| Crystal | Symmetry | Case | Method | Remark | Result |
|---|---|---|---|---|---|
| Be17Nb2 | R-3m | holes in the valence band | r2SCAN with spin–orbit coupling | The undoped crystal's own electrons and holes change the coefficient by 10 μV/K or more up to 10²¹ per cm³ at 300 K, up to 10²¹ at 600 K and up to 10²¹ at 900 K, and the second set's often at heavier doping and lower temperature too. Those values hang on the overlap, and on giving electrons and holes the same relaxation time | Seebeck coefficient at 900 K (doping 1e+18 per cm³) 11 μV/K; Seebeck coefficient at 900 K (doping 1e+19 per cm³) 11 μV/K; Seebeck coefficient at 900 K (doping 1e+20 per cm³) 10 μV/K; Seebeck coefficient at 900 K (doping 1e+21 per cm³) 6 μV/K |
| Re2SbO6 | C2/c | n-type conduction | r2SCAN with spin–orbit coupling | The undoped crystal's own electrons and holes change the coefficient by 10 μV/K or more up to 10²¹ per cm³ at 300 K, up to 10²¹ at 600 K and up to 10²¹ at 900 K, and the second set's often at heavier doping and lower temperature too. Those values hang on the overlap, and on giving electrons and holes the same relaxation time. r2SCAN can close a real gap. HSE06 gives these bands no gap | Seebeck coefficient at 900 K (doping 1e+18 per cm³) -14 μV/K; Seebeck coefficient at 900 K (doping 1e+19 per cm³) -14 μV/K; Seebeck coefficient at 900 K (doping 1e+20 per cm³) -13 μV/K; Seebeck coefficient at 900 K (doping 1e+21 per cm³) -3 μV/K |
| Ba5SeS4 | Immm | n-type conduction | r2SCAN with spin–orbit coupling | - | Seebeck coefficient at 900 K (doping 1e+18 per cm³) -646 μV/K; Seebeck coefficient at 900 K (doping 1e+19 per cm³) -448 μV/K; Seebeck coefficient at 900 K (doping 1e+20 per cm³) -254 μV/K; Seebeck coefficient at 900 K (doping 1e+21 per cm³) -93 μV/K |
| Cd3HgTe4 | P-43m | holes in the valence band | r2SCAN with spin–orbit coupling | The undoped crystal's own electrons and holes change the coefficient by 10 μV/K or more up to 10¹⁸ per cm³ at 600 K and up to 10¹⁹ at 900 K, and the second set's often at heavier doping and lower temperature too. Those values, of which some even have their sign reversed, hang on the gap, and on giving electrons and holes the same relaxation time. r2SCAN usually makes a gap too narrow. HSE06 gives these bands a gap of 0.82 eV | Seebeck coefficient at 900 K (doping 1e+18 per cm³) -13 μV/K; Seebeck coefficient at 900 K (doping 1e+19 per cm³) 388 μV/K; Seebeck coefficient at 900 K (doping 1e+20 per cm³) 226 μV/K; Seebeck coefficient at 900 K (doping 1e+21 per cm³) 91 μV/K |
| CdB2H8 | P4_2nm | holes in the valence band | r2SCAN with spin–orbit coupling | - | Seebeck coefficient at 900 K (doping 1e+18 per cm³) 836 μV/K; Seebeck coefficient at 900 K (doping 1e+19 per cm³) 638 μV/K; Seebeck coefficient at 900 K (doping 1e+20 per cm³) 440 μV/K; Seebeck coefficient at 900 K (doping 1e+21 per cm³) 245 μV/K |
| AuZnF5 | P-1 | n-type conduction | HSE06 with spin–orbit coupling | - | Seebeck coefficient at 900 K (doping 1e+18 per cm³) -805 μV/K; Seebeck coefficient at 900 K (doping 1e+19 per cm³) -607 μV/K; Seebeck coefficient at 900 K (doping 1e+20 per cm³) -408 μV/K; Seebeck coefficient at 900 K (doping 1e+21 per cm³) -212 μV/K |
| InAlO3 | R-3 | holes | HSE06 with spin–orbit coupling | - | Seebeck coefficient at 900 K (doping 1e+18 per cm³) 886 μV/K; Seebeck coefficient at 900 K (doping 1e+19 per cm³) 688 μV/K; Seebeck coefficient at 900 K (doping 1e+20 per cm³) 489 μV/K; Seebeck coefficient at 900 K (doping 1e+21 per cm³) 293 μV/K |
| TeSe2O6 | P2_1/c | n-type conduction | r2SCAN with spin–orbit coupling | - | Seebeck coefficient at 900 K (doping 1e+18 per cm³) -648 μV/K; Seebeck coefficient at 900 K (doping 1e+19 per cm³) -452 μV/K; Seebeck coefficient at 900 K (doping 1e+20 per cm³) -267 μV/K; Seebeck coefficient at 900 K (doping 1e+21 per cm³) -124 μV/K |
| GeSiO4 | I-4 | holes in the valence band | r2SCAN with spin–orbit coupling | The holes are so heavy that they may hop rather than move in bands, which the calculation assumes | Seebeck coefficient at 900 K (doping 1e+18 per cm³) 946 μV/K; Seebeck coefficient at 900 K (doping 1e+19 per cm³) 748 μV/K; Seebeck coefficient at 900 K (doping 1e+20 per cm³) 550 μV/K; Seebeck coefficient at 900 K (doping 1e+21 per cm³) 351 μV/K |
| Sr2TiO3F2 | P4/nmm | electrons | HSE06 with spin–orbit coupling | - | Seebeck coefficient at 900 K (doping 1e+18 per cm³) -643 μV/K; Seebeck coefficient at 900 K (doping 1e+19 per cm³) -445 μV/K; Seebeck coefficient at 900 K (doping 1e+20 per cm³) -247 μV/K; Seebeck coefficient at 900 K (doping 1e+21 per cm³) -66 μV/K |
| Al2Sr2O5 | Ima2 | holes in the valence band | HSE06 with spin–orbit coupling | - | Seebeck coefficient at 900 K (doping 1e+18 per cm³) 704 μV/K; Seebeck coefficient at 900 K (doping 1e+19 per cm³) 506 μV/K; Seebeck coefficient at 900 K (doping 1e+20 per cm³) 308 μV/K; Seebeck coefficient at 900 K (doping 1e+21 per cm³) 126 μV/K |
| IrSi3P3 | P2_1 | n-type conduction | r2SCAN with spin–orbit coupling | - | Seebeck coefficient at 900 K (doping 1e+18 per cm³) -703 μV/K; Seebeck coefficient at 900 K (doping 1e+19 per cm³) -505 μV/K; Seebeck coefficient at 900 K (doping 1e+20 per cm³) -310 μV/K; Seebeck coefficient at 900 K (doping 1e+21 per cm³) -128 μV/K |
| Ba2Lu2O5 | Ima2 | electrons | r2SCAN with spin–orbit coupling | - | Seebeck coefficient at 900 K (doping 1e+18 per cm³) -561 μV/K; Seebeck coefficient at 900 K (doping 1e+19 per cm³) -364 μV/K; Seebeck coefficient at 900 K (doping 1e+20 per cm³) -179 μV/K; Seebeck coefficient at 900 K (doping 1e+21 per cm³) -50 μV/K |
| AuMgLaP2 | P3m1 | holes in the valence band | HSE06 with spin–orbit coupling | - | Seebeck coefficient at 900 K (doping 1e+18 per cm³) 336 μV/K; Seebeck coefficient at 900 K (doping 1e+19 per cm³) 386 μV/K; Seebeck coefficient at 900 K (doping 1e+20 per cm³) 203 μV/K; Seebeck coefficient at 900 K (doping 1e+21 per cm³) 73 μV/K |
| BeCdSi2P4 | I-4 | electrons | HSE06 with spin–orbit coupling | - | Seebeck coefficient at 900 K (doping 1e+18 per cm³) -668 μV/K; Seebeck coefficient at 900 K (doping 1e+19 per cm³) -470 μV/K; Seebeck coefficient at 900 K (doping 1e+20 per cm³) -277 μV/K; Seebeck coefficient at 900 K (doping 1e+21 per cm³) -115 μV/K |
| sulvanite-type VCu3Se4 | - | holes in the valence band | r2SCAN with spin–orbit coupling | The undoped crystal's own electrons and holes change the coefficient by 10 μV/K or more up to 10¹⁸ per cm³ at 900 K, and the second set's often at heavier doping and lower temperature too. Those values hang on the gap, and on giving electrons and holes the same relaxation time. r2SCAN usually makes a gap too narrow. HSE06 gives these bands a gap of 1.69 eV | Seebeck coefficient at 900 K (doping 1e+18 per cm³) 504 μV/K; Seebeck coefficient at 900 K (doping 1e+19 per cm³) 515 μV/K; Seebeck coefficient at 900 K (doping 1e+20 per cm³) 328 μV/K; Seebeck coefficient at 900 K (doping 1e+21 per cm³) 145 μV/K |
| M'-type TaYO4 | - | n-type conduction | r2SCAN with spin–orbit coupling | - | Seebeck coefficient at 900 K (doping 1e+18 per cm³) -775 μV/K; Seebeck coefficient at 900 K (doping 1e+19 per cm³) -577 μV/K; Seebeck coefficient at 900 K (doping 1e+20 per cm³) -380 μV/K; Seebeck coefficient at 900 K (doping 1e+21 per cm³) -189 μV/K |
| Ba3CaSb2O9 | C2/c | electrons | r2SCAN with spin–orbit coupling | - | Seebeck coefficient at 900 K (doping 1e+18 per cm³) -538 μV/K; Seebeck coefficient at 900 K (doping 1e+19 per cm³) -342 μV/K; Seebeck coefficient at 900 K (doping 1e+20 per cm³) -158 μV/K |
| naumannite (Ag2Se) | - | n-type conduction | r2SCAN with spin–orbit coupling | The undoped crystal's own electrons and holes change the coefficient by 10 μV/K or more up to 10¹⁹ per cm³ at 300 K, up to 10¹⁹ at 600 K and up to 10²⁰ at 900 K, and the second set's often at heavier doping and lower temperature too. Those values hang on the overlap, and on giving electrons and holes the same relaxation time. r2SCAN can close a real gap. HSE06 gives these bands no gap | Seebeck coefficient at 900 K (doping 1e+18 per cm³) -38 μV/K; Seebeck coefficient at 900 K (doping 1e+19 per cm³) -43 μV/K; Seebeck coefficient at 900 K (doping 1e+20 per cm³) -64 μV/K |
| MgS2 | Pa-3 | n-type conduction | HSE06 with spin–orbit coupling | - | Seebeck coefficient at 900 K (doping 1e+18 per cm³) -785 μV/K; Seebeck coefficient at 900 K (doping 1e+19 per cm³) -586 μV/K; Seebeck coefficient at 900 K (doping 1e+20 per cm³) -389 μV/K; Seebeck coefficient at 900 K (doping 1e+21 per cm³) -197 μV/K |
| SrCu2O4 | I41/a | electrons | r2SCAN with spin–orbit coupling | The undoped crystal's own electrons and holes change the coefficient by 10 μV/K or more up to 10¹⁸ per cm³ at 600 K and up to 10¹⁹ at 900 K, and the second set's often at heavier doping and lower temperature too. Those values hang on the gap, and on giving electrons and holes the same relaxation time. r2SCAN usually makes a gap too narrow. HSE06 gives these bands a gap of 2.30 eV; The electrons are so heavy that they may hop rather than move in bands, which the calculation assumes | Seebeck coefficient at 900 K (doping 1e+18 per cm³) -192 μV/K; Seebeck coefficient at 900 K (doping 1e+19 per cm³) -451 μV/K; Seebeck coefficient at 900 K (doping 1e+20 per cm³) -416 μV/K; Seebeck coefficient at 900 K (doping 1e+21 per cm³) -223 μV/K |
| Cu2La2O2TeSe | P4mm | n-type conduction | r2SCAN with spin–orbit coupling | - | Seebeck coefficient at 900 K (doping 1e+18 per cm³) -629 μV/K; Seebeck coefficient at 900 K (doping 1e+19 per cm³) -432 μV/K; Seebeck coefficient at 900 K (doping 1e+20 per cm³) -247 μV/K; Seebeck coefficient at 900 K (doping 1e+21 per cm³) -130 μV/K |
| OsTe2 | Pnnm | n-type conduction | r2SCAN with spin–orbit coupling | The undoped crystal's own electrons and holes change the coefficient by 10 μV/K or more up to 10¹⁹ per cm³ at 900 K, and the second set's often at heavier doping and lower temperature too. Those values hang on the gap, and on giving electrons and holes the same relaxation time. r2SCAN usually makes a gap too narrow. HSE06 gives these bands a gap of 1.07 eV | Seebeck coefficient at 900 K (doping 1e+18 per cm³) -253 μV/K; Seebeck coefficient at 900 K (doping 1e+19 per cm³) -424 μV/K; Seebeck coefficient at 900 K (doping 1e+20 per cm³) -260 μV/K; Seebeck coefficient at 900 K (doping 1e+21 per cm³) -146 μV/K |
| In2ZrBr6 | P4/mnc | holes | r2SCAN with spin–orbit coupling | - | Seebeck coefficient at 900 K (doping 1e+18 per cm³) 730 μV/K; Seebeck coefficient at 900 K (doping 1e+19 per cm³) 532 μV/K; Seebeck coefficient at 900 K (doping 1e+20 per cm³) 335 μV/K; Seebeck coefficient at 900 K (doping 1e+21 per cm³) 147 μV/K |